First-principles data

We ran r²SCAN on zinc incorporated on the indium sublattice (Zn(In)) in monoclinic AgIn2SbTe2 [Cm] (1 of 12 replaced) and found that its ΔE_sub is 0.19 eV.
When zinc incorporated on the gallium sublattice (Zn(Ga)) in tetragonal TiMoGa [I4mm] (1 of 9 replaced) is calculated with GGA-PBEsol, the ΔE_sub is 0.90 eV.
When Ta substituting for Ti in TiRhPdCu [Pmmm] (1 in 8) is calculated with AM05 (remark: doubtful: it includes the strain energy of another functional's geometry), the ΔE_sub is 1.02 eV.
When scandium incorporated on the barium sublattice (Sc(Ba)) in Ruddlesden-Popper barium orthostannate (1 of 10 replaced) is calculated with GGA-PBEsol, the ΔE_sub is 1.02 eV.
When nitrogen incorporated on the oxygen sublattice (N(O)) (site 2 of 3) in monoclinic Pd4AgO8 [C2/m] (1 of 16 replaced) is calculated with GGA-PBEsol, the ΔE_sub is 1.73 eV.
When nickel incorporated on the platinum sublattice (Ni(Pt)) in Cr3Si-type Nb3Pt (1 of 8 replaced) is calculated with PET-OMat-S (machine-learned potential), the ΔE_sub is 1.49 eV.
When thallium incorporated on the mercury sublattice (Tl(Hg)) (site 1 of 3) in tetragonal Cd2Hg5Te7 [I-4m2] (1 of 10 replaced) is calculated with vdW-DF-C09 (remark: doubtful: it includes the strain energy of another functional's geometry), the ΔE_sub is 0.25 eV.
We ran HSE on Ag substituting for Au in Pt6AuGa [P4/mmm] (1 in 4) (remark: doubtful: it includes the strain energy of another functional's geometry) and found that its ΔE_sub is -0.13 eV.
We ran LDA on scandium incorporated on the bismuth sublattice (Sc(Bi)) in tetragonal MgBi2O6 [P42/mnm] (1 of 8 replaced) (remark: doubtful: it includes the strain energy of another functional's geometry) and found that its ΔE_sub is -4.24 eV.
When silicon incorporated on the germanium sublattice (Si(Ge)) in tetragonal La4GeAs2 [I-42d] (1 of 4 replaced) is calculated with r²SCAN, the ΔE_sub is 0.44 eV.
We ran r²SCAN on titanium incorporated on the scandium sublattice (Ti(Sc)) in orthorhombic Sc2S2Se [Immm] (1 of 18 replaced) and found that its ΔE_sub is 1.91 eV.
We ran HSE on tin incorporated on the silicon sublattice (Sn(Si)) (3-fold site) in monoclinic ScRhNiSi3 [C2/m] (1 of 24 replaced) and found that its ΔE_sub is 0.87 eV.